crystal; space group; expt.; theory; result
AlCu; P4/mmm; -; r2SCAN; density of states within about 0.4 eV of the Fermi level 0.278 states/eV per atom
hexagonal close-packed Na; -; "Na (Im-3m): shear modulus = 2.53 GPa, longitudinal speed of sound = 3310 m/s (293 K); Na (bcc, Im-3m): Young's modulus = 6.8 GPa, Poisson's ratio = 0.34 (298 K, annealed)"; PBEsol; "density of states within about 0.4 eV of the Fermi level 0.458 states/eV per atom; shear modulus (Hill average) 2.98 GPa; Young's modulus (Hill average) 8.00 GPa; energy relative to the bcc structure -0.55 meV/atom; Poisson's ratio (Hill average) 0.344; longitudinal speed of sound in a polycrystal 3.413 km/s"
Mg5Al3; Amm2; -; AM05; density of states within about 0.4 eV of the Fermi level 0.420 states/eV per atom
Li5Mg3; Cmmm, no. 65; -; revPBE; density of states within about 0.4 eV of the Fermi level 0.454 states/eV per atom
Li2MgAg3; P-3m1, no. 164; -; PBE+D4; "density of states within about 0.4 eV of the Fermi level 0.306 states/eV per atom; energy of mixing from MgAg and LiAg in the Pm-3m structure 0.674 meV/atom"
Pd; -; -; r2SCAN; density of states within about 0.4 eV of the Fermi level 1.711 states/eV per atom
ZrAl; P4/mmm, no. 123; -; LDA; density of states within about 0.4 eV of the Fermi level 0.731 states/eV per atom
D022 NbAl3; I4/mmm; -; PBEsol; "density of states within about 0.4 eV of the Fermi level 0.155 states/eV per atom; shear modulus (Hill average) 110.7 GPa; Young's modulus (Hill average) 260.4 GPa; highest zone-centre vibration of the computed cell 396.2 cm⁻¹; Poisson's ratio (Hill average) 0.176; longitudinal speed of sound in a polycrystal 7.813 km/s"
RbNa2; P-3m1, no. 164; -; LDA; density of states within about 0.4 eV of the Fermi level 0.605 states/eV per atom
Sc4Cu3Au; Im-3m; -; rSCAN; density of states within about 0.4 eV of the Fermi level 0.712 states/eV per atom
Ru4TiAl3; Im-3m, no. 229; -; r2SCAN; "density of states within about 0.4 eV of the Fermi level 0.599 states/eV per atom; energy of mixing from RuAl and RuTi in the Pm-3m structure -37.42 meV/atom"
Ti; Fm-3m, no. 225; -; LAK; density of states within about 0.4 eV of the Fermi level 1.497 states/eV per atom